[MS-PBEl] CuSrP (P6̄m2), V_{P} (q = 0) defect, 24-site supercell: D(E) averaged from about 0.4 eV below to about 0.4 eV above E_F = 0.313 states/eV per atom